Compound	Symmetry	Case	Functional	Remark	Net spin on the atom (in its Voronoi cell) [electrons]
hexagonal lanthanum oxide	-	Sb_{La}, charge -1, spin 1/2, about Cs symmetry, nucleus: La with 7 O at 2.34 to 2.77 Å, 4.03 Å from the atom with the most spin, mean of 2 alike	DD-PBE0 on HSE06 geometries	this charge is never the stable one	0.007
hafnium silicate	No. 141	Cu_{Hf}, charge -1, spin 1, about C2v symmetry, nucleus: Si with 4 O at 1.61 to 1.63 Å, 2.67 Å from the atom with the most spin	r2SCAN on HSE06 geometries	-	-0.003
monoclinic HfO2	P21/c	Lu on Hf's site next to Ti on Hf's site, charge +2, spin 3/2, about C1 symmetry, nucleus: Lu with 7 O at 2.14 to 2.29 Å, part of the defect, 3.89 Å from the atom with the most spin	r2SCAN on HSE06 geometries	-	0.008
HfZrO4	Pc	Al on Zr's site next to F on O's site, polar orthorhombic phase, Hf and Zr in alternate (001) planes, charge +1, spin 1/2, on the O site with 2 Hf and 1 Zr at a mean 2.11 Å, about C1 symmetry, nucleus: F with 2 Hf at 2.11 to 2.26 Å and 1 Al at 2.29 Å, part of the defect, 2.92 Å from the atom with the most spin	PBEsol on HSE06 geometries	a lower, rearranged state exists	-0.001
3C-SiC	F-43m	Mg on Si's site, 3C polytype, charge 0, spin 1, about C3v symmetry, nucleus: Si with 4 C at 1.86 to 1.89 Å, 1.86 Å from the atom with the most spin, mean of 6 alike	r2SCAN on HSE06 geometries	-	0.003
monoclinic zirconia	-	Nb_{Zr}-C_{O} associate, charge -2, spin 1/2, on the O site with 4 Zr at a mean 2.21 Å, about C1 symmetry, nucleus: Zr with 6 O at 2.08 to 2.30 Å and 1 C at 2.15 Å, 3.3 Å from the atom with the most spin	DD-PBE0 on HSE06 geometries	-	0.001
rutile GeO2	P42/mnm	Hg on Ge's site, charge 0, spin 1, about D2h symmetry, nucleus: Hg with 6 O at 2.06 to 2.08 Å, part of the defect and with the most spin	DD-PBE0 on HSE06 geometries	-	0.531
aluminum nitride	-	V_{Al}-B_{Al} associate, charge -1, spin 1, about C1 symmetry, nucleus: Al with 4 N at 1.87 to 1.95 Å, 1.95 Å from the atom with the most spin	PBEsol on HSE06 geometries	-	0.004